Formula & Symmetry & System & Theory & Remark & Result & experimental value \\
\hline
T-phase (P42/nmc) ZrO$_{2}$ (100) film with 8 layers of metal ions and vacuum on both sides & - & indices for (a, b, c) = (3.6, 3.6, 5.2) Å, substitutional NH on O sites, 1 per 37 Å² on each side & LDA on r2SCAN+rVV10 geometries & not checked against measurements; it may have no barrier to the lower form; only metastable & surface energy γ (mean of both faces, relative to the crystal and free NH3 and H2O at 0 K) 2.1 J m-2; E$_{rel}$ w.r.t. bulk monoclinic P21/c, NH$_{3}$(g) and H$_{2}$O(g) at 0 K 671.2 meV per cation & - \\
cubic NiSi$_{2}$(111) surface & #225 & outer planes as cut: Si/Ni/Si/Si at depths of 0.0/0.8/1.6/3.1 Å & RPBE//rev-vdW-DF2 & not checked against measurements & surface energy γ 0.9 J m-2 & - \\
hexagonal Ru(20-23) surface & #194 & unreconstructed stepped surface, (10-11) terraces with closely spaced top two planes, edge termination second lowest in PBEsol energy, with 7-fold coordinated Ru as its least coordinated atom & r2SCAN+rVV10 on rescaled PBEsol geometries & not checked against measurements; run without spin, though a magnetic state lies lower & surface energy γ 3.7 J m-2 & - \\
a free-standing (011) film of 8 cation layers cut from monoclinic (P21/c) Hf0.5Zr0.5O2 & - & Hf and Zr in alternate planes, with 3 × (O replaced by NH) on each face per 38 Å² cell & r2SCAN on r2SCAN+rVV10 geometries & not checked against measurements & surface energy γ (mean of both faces, relative to the crystal and free NH3 and H2O at 0 K) 2.9 J m-2; E$_{rel}$ w.r.t. bulk monoclinic P21/c, NH$_{3}$(g) and H$_{2}$O(g) at 0 K 859.5 meV per cation; E$_{sub}$ per O replaced by NH (referenced to the clean slab, NH$_{3}$ consumed, H$_{2}$O formed, negative if favored) 0.989 eV & - \\
Pca2_1 HfO$_{2}$ (111) slab in vacuum (5 cation layers) & - & polarized along c, with F⁻ adsorbates on the positive surface and fluorine substituted for oxygen on the negative, each at a coverage of 1 per 45 Å² & r2SCAN on r2SCAN+rVV10 geometries & not checked against measurements & surface energy γ (mean of both faces, relative to the crystal and free HF and H2O at 0 K) 0.9 J m-2; E$_{rel}$ w.r.t. bulk monoclinic P21/c, HF(g) and H$_{2}$O(g) at 0 K 308.6 meV per cation; ΔE$_{bulk}$ of the parent phase relative to the m-phase (P21/c) 61.7 meV per cation; surface charge-pair formation energy E$_{f}$ with respect to the clean film (per pair, HF in, H$_{2}$O out, favorable if negative) -3.481 eV; ΔE$_{vac}$ (P+ surface minus P− surface) 0.66 eV & - \\
substrate-free film of 6 cation layers cut parallel to (11-20) from a wurtzite-type ZnO crystal (P63mc) & - & no adsorbates & r2SCAN+rVV10 & not checked against measurements & surface energy γ (mean of both faces) 1.3 J m-2; E − E$_{bulk}$(wurtzite, P63mc) 408.0 meV per cation; abs(E$_{vac}$(top face) − E$_{vac}$(bottom face)) 0.01 eV & - \\
cubic Al(112) surface & #225 & non-reconstructed, misoriented from the (111) plane & DFT-PBEsol & not checked against measurements & surface energy γ 1.1 J m-2 & Al (fcc, Fm-3m): mean surface energy 1.14 J/m² \\
Al$_{3}$Sc(223) surface & - & L12 structure, unreconstructed, vicinal to (111), second lowest-energy edge termination in PBEsol at midway chemical potentials, whose least coordinated atom is Al with 7 neighbours, with 0.33 fewer Sc atoms per period than the crystal and its terraces would have & LDA on rescaled PBEsol geometries & not checked against measurements & surface energy γ (chemical potentials midway between the pure elements' limits) 1.6 J m-2 & - \\
a free-standing (11-20) film of 3 cation layers cut from α (corundum, R-3c) Ga2O3 & - & indexed on a 5.0 × 5.0 × 13.4 Å cell, bare & LDA on r2SCAN+rVV10 geometries & not checked against measurements; it may have no barrier to the lower form; only metastable & surface energy γ (mean of both faces) 1.8 J m-2; energy relative to the bulk β (C2/m) phase 710.1 meV per cation; abs(E$_{vac}$(top face) − E$_{vac}$(bottom face)) 0.00 eV & - \\
free-standing (001)-oriented anatase TiO$_{2}$ film (I41/amd, 6 cation layers thick) & - & 2×2 supercell, 2 × (O adsorbed as peroxide) per 57 Å² cell on each surface & r2SCAN+rVV10 & not checked against measurements & surface energy γ (mean of both faces, relative to the crystal and free O2 at 0 K) 1.4 J m-2; E$_{ads}$ per O bound as peroxide (vs. bare film + O$_{2}$, negative if favorable) 0.014 eV; abs(E$_{vac}$(top face) − E$_{vac}$(bottom face)) 0.01 eV; ionisation energy minus that of the adsorbate-free film (taken from the bulk valence band edge, mean of both sides) 0.63 eV & - \\
tetragonal WSi$_{2}$(101) surface & #139 & outer planes as cut: Si/W/Si/Si at depths of 0.0/1.0/2.0/3.0 Å, axes: 3.2 × 3.2 × 7.9 Å & r2SCAN+rVV10//rev-vdW-DF2 & not checked against measurements & surface energy γ 2.5 J m-2 & - \\
orthorhombic HfSi(201) surface & #62 & outer planes as cut: Si/Si/HfSi/Hf at depths of 0.0/0.3/0.9/1.5 Å, axes: 6.9 × 3.8 × 5.2 Å & r2SCAN+rVV10//rev-vdW-DF2 & not checked against measurements & surface energy γ (at mid-range chemical potentials) 2.5 J m-2 & - \\
orthorhombic IrSi(101) surface & #62 & outer planes as cut: Si/Si/Ir2/Ir at depths of 0.0/0.5/0.7/2.4 Å, axes: 5.6 × 3.3 × 6.3 Å & rev-vdW-DF2 & not checked against measurements & surface energy γ 2.2 J m-2 & - \\
monoclinic CuAl(100) surface & #12 & outer planes as cut: Cu/Al/Al/Cu at depths of 0.0/0.9/1.2/1.3 Å, axes: 12.1 × 4.1 × 6.9 Å & rev-vdW-DF2 & not checked against measurements & surface energy γ 1.7 J m-2 & - \\
WAl5 & P6322 & (10-11) surface, outer planes as cut: Al/Al/Al/Al at depths of 0.0/0.3/0.6/0.9 Å, number 1 by rising energy of 2 such terminations, which differ deeper down & rev-vdW-DF2 & not checked against measurements & surface energy γ (at mid-range chemical potentials) 1.6 J m-2; surface energy γ (Al-poor limit) 1.6 J m-2; surface energy γ (Al-rich limit) 1.5 J m-2 & - \\
free-standing rock-salt (Fm-3m) MgO(100) slab with 8 cation layers & - & 4 adsorbed HF per face in a 2×2 cell (35 Å²) & r2SCAN+rVV10 & not checked against measurements; it may have no barrier to the lower form; only metastable & surface energy γ (mean of both faces, relative to the crystal and free HF at 0 K) -1.5 J m-2; energy relative to the bulk rock salt (Fm-3m) phase and free HF at 0 K -198.8 meV per cation; integral adsorption energy per HF, starting from the uncovered film (negative for exothermic uptake) -1.498 eV; energy relative to the most stable structure found for this film 62 meV per cation & - \\